Simulation summary

Within r2SCAN+rVV10, K3Cu3Nb2S8 (space group C2/c) is found to have a ⟨V_Bader⟩(K) of 22.0 Å³, a ⟨V_Bader⟩(Cu) of 13.8 Å³, a ⟨V_Bader⟩(Nb) of 13.7 Å³ and a ⟨V_Bader⟩(S) of 31.6 Å³.
Within r2SCAN, V2RhIr3 (space group Cmmm) is found to have a ⟨V_Bader⟩(V) of 8.9 Å³, a ⟨V_Bader⟩(Rh) of 13.8 Å³ and a ⟨V_Bader⟩(Ir) of 16.9 Å³.
Rb3K3Bi2 (space group P3m1) was studied in r2SCAN+rVV10, where its ⟨V_Bader⟩(Rb) equals 36.6 Å³, its ⟨V_Bader⟩(K) equals 29.3 Å³ and its ⟨V_Bader⟩(Bi) equals 88.2 Å³.
Within r2SCAN, Gd5Po2O10Cl3 (space group C2/m) is found to have a ⟨V_Bader⟩(Gd) of 14.9 Å³, a ⟨V_Bader⟩(Po) of 20.4 Å³, a ⟨V_Bader⟩(O) of 14.6 Å³ and a ⟨V_Bader⟩(Cl) of 30.5 Å³.
Within r2SCAN+rVV10, C10H22Cl4N2Pd (space group P21/c) is found to have a ⟨V_Bader⟩(N) of 10.3 Å³, a ⟨V_Bader⟩(H) of 5.8 Å³, a ⟨V_Bader⟩(Pd) of 19.8 Å³, a ⟨V_Bader⟩(C) of 7.9 Å³ and a ⟨V_Bader⟩(Cl) of 28.9 Å³.
Bi25MnO40 (space group C2) was studied in r2SCAN+U, where its ⟨V_Bader⟩(Bi) equals 20.2 Å³, its ⟨V_Bader⟩(Mn) equals 7.5 Å³ and its ⟨V_Bader⟩(O) equals 14.5 Å³.
Ba3CaZn2 (space group P4mm) was studied in r2SCAN, where its ⟨V_Bader⟩(Ba) equals 41.1 Å³, its ⟨V_Bader⟩(Ca) equals 27.9 Å³ and its ⟨V_Bader⟩(Zn) equals 44.9 Å³.
Na2AgMnBr6 (space group P1) was studied in r2SCAN+U+rVV10, where its ⟨V_Bader⟩(Na) equals 9.8 Å³, its ⟨V_Bader⟩(Ag) equals 18.3 Å³, its ⟨V_Bader⟩(Mn) equals 11.6 Å³ and its ⟨V_Bader⟩(Br) equals 36.3 Å³.
Within r2SCAN, LaNdCu2O2Te2 (space group P4mm) is found to have a ⟨V_Bader⟩(La) of 19.9 Å³, a ⟨V_Bader⟩(Nd) of 18.3 Å³, a ⟨V_Bader⟩(Cu) of 14.7 Å³, a ⟨V_Bader⟩(O) of 13.5 Å³ and a ⟨V_Bader⟩(Te) of 33.3 Å³.
Ti6IrZn (space group Pm-3) was studied in r2SCAN, where its ⟨V_Bader⟩(Ti) equals 12.8 Å³, its ⟨V_Bader⟩(Ir) equals 28.7 Å³ and its ⟨V_Bader⟩(Zn) equals 21.4 Å³.
Sr2RhZn3Ga4 (space group P-4m2) was studied in r2SCAN, where its ⟨V_Bader⟩(Sr) equals 18.8 Å³, its ⟨V_Bader⟩(Rh) equals 23.0 Å³, its ⟨V_Bader⟩(Zn) equals 18.8 Å³ and its ⟨V_Bader⟩(Ga) equals 20.4 Å³.
MgRhPdSb (space group F-43m) was studied in r2SCAN, where its ⟨V_Bader⟩(Mg) equals 5.4 Å³, its ⟨V_Bader⟩(Rh) equals 20.7 Å³, its ⟨V_Bader⟩(Pd) equals 19.4 Å³ and its ⟨V_Bader⟩(Sb) equals 19.8 Å³.
Na2CoSe2 (space group Ibam) was studied in r2SCAN, where its ⟨V_Bader⟩(Na) equals 10.1 Å³, its ⟨V_Bader⟩(Co) equals 13.5 Å³ and its ⟨V_Bader⟩(Se) equals 40.4 Å³.
C18H10S2 (space group P21/c) was studied in r2SCAN+rVV10, where its ⟨V_Bader⟩(C) equals 10.7 Å³, its ⟨V_Bader⟩(H) equals 6.4 Å³ and its ⟨V_Bader⟩(S) equals 24.9 Å³.
Within r2SCAN+U, Cs2RbCu2F7 (space group I4/mmm) is found to have a ⟨V_Bader⟩(Cs) of 33.0 Å³, a ⟨V_Bader⟩(Rb) of 21.7 Å³, a ⟨V_Bader⟩(Cu) of 8.9 Å³ and a ⟨V_Bader⟩(F) of 13.6 Å³.
Sc6Ni5Pt (space group Cmmm) was studied in r2SCAN, where its ⟨V_Bader⟩(Sc) equals 10.7 Å³, its ⟨V_Bader⟩(Ni) equals 20.2 Å³ and its ⟨V_Bader⟩(Pt) equals 26.5 Å³.
ThBeSn (space group P63/mmc) was studied in r2SCAN, where its ⟨V_Bader⟩(Th) equals 25.8 Å³, its ⟨V_Bader⟩(Be) equals 6.9 Å³ and its ⟨V_Bader⟩(Sn) equals 35.1 Å³.
SmCoC2 (space group Amm2) was studied in r2SCAN, where its ⟨V_Bader⟩(Sm) equals 16.2 Å³, its ⟨V_Bader⟩(Co) equals 12.6 Å³ and its ⟨V_Bader⟩(C) equals 10.7 Å³.
C15H16O2S (space group P-1) was studied in r2SCAN+rVV10, where its ⟨V_Bader⟩(C) equals 9.6 Å³, its ⟨V_Bader⟩(H) equals 6.3 Å³, its ⟨V_Bader⟩(O) equals 17.0 Å³ and its ⟨V_Bader⟩(S) equals 23.1 Å³.
Within r2SCAN, La6MgZn3 (space group P21/m) is found to have a ⟨V_Bader⟩(La) of 29.1 Å³, a ⟨V_Bader⟩(Mg) of 29.9 Å³ and a ⟨V_Bader⟩(Zn) of 28.5 Å³.
Li2MnGeSe4 (space group Pc) was studied in r2SCAN, where its ⟨V_Bader⟩(Li) equals 3.9 Å³, its ⟨V_Bader⟩(Mn) equals 15.6 Å³, its ⟨V_Bader⟩(Ge) equals 15.7 Å³ and its ⟨V_Bader⟩(Se) equals 38.6 Å³.
Within r2SCAN+rVV10, Hg3TeCl4 (space group Pbca) is found to have a ⟨V_Bader⟩(Hg) of 23.7 Å³, a ⟨V_Bader⟩(Te) of 34.0 Å³ and a ⟨V_Bader⟩(Cl) of 28.5 Å³.
Within r2SCAN, BiRuSe (space group P21/c) is found to have a ⟨V_Bader⟩(Bi) of 24.8 Å³, a ⟨V_Bader⟩(Ru) of 17.2 Å³ and a ⟨V_Bader⟩(Se) of 21.7 Å³.
Within r2SCAN, DyMn12 (space group I-4m2) is found to have a ⟨V_Bader⟩(Dy) of 17.3 Å³ and a ⟨V_Bader⟩(Mn) of 15.8 Å³.
Within r2SCAN, Pt2AuAl (space group P4/mmm) is found to have a ⟨V_Bader⟩(Pt) of 18.9 Å³, a ⟨V_Bader⟩(Au) of 17.4 Å³ and a ⟨V_Bader⟩(Al) of 5.9 Å³.
Within r2SCAN, Ti8CrBi2 (space group Immm) is found to have a ⟨V_Bader⟩(Ti) of 14.5 Å³, a ⟨V_Bader⟩(Cr) of 19.6 Å³ and a ⟨V_Bader⟩(Bi) of 31.8 Å³.
Within r2SCAN, La2MnPt4Ge3 (space group P-4m2) is found to have a ⟨V_Bader⟩(La) of 21.0 Å³, a ⟨V_Bader⟩(Mn) of 12.5 Å³, a ⟨V_Bader⟩(Pt) of 23.4 Å³ and a ⟨V_Bader⟩(Ge) of 15.7 Å³.
RuZnSn (space group I4/mmm) was studied in r2SCAN, where its ⟨V_Bader⟩(Ru) equals 18.4 Å³, its ⟨V_Bader⟩(Zn) equals 12.8 Å³ and its ⟨V_Bader⟩(Sn) equals 18.8 Å³.
In8SnBi2 (space group Immm) was studied in r2SCAN, where its ⟨V_Bader⟩(In) equals 27.3 Å³, its ⟨V_Bader⟩(Sn) equals 27.7 Å³ and its ⟨V_Bader⟩(Bi) equals 34.7 Å³.
CaPtAuSb2 (space group P21/m) was studied in r2SCAN, where its ⟨V_Bader⟩(Ca) equals 15.4 Å³, its ⟨V_Bader⟩(Pt) equals 27.2 Å³, its ⟨V_Bader⟩(Au) equals 25.1 Å³ and its ⟨V_Bader⟩(Sb) equals 25.4 Å³.
Cs2KNp2S7 (space group I4/mmm) was studied in r2SCAN+rVV10, where its ⟨V_Bader⟩(Cs) equals 38.2 Å³, its ⟨V_Bader⟩(K) equals 22.4 Å³, its ⟨V_Bader⟩(Np) equals 17.6 Å³ and its ⟨V_Bader⟩(S) equals 32.1 Å³.
Within r2SCAN+rVV10, C15H17NO3 (space group P21) is found to have a ⟨V_Bader⟩(C) of 9.1 Å³, a ⟨V_Bader⟩(H) of 6.4 Å³, a ⟨V_Bader⟩(O) of 13.6 Å³ and a ⟨V_Bader⟩(N) of 15.9 Å³.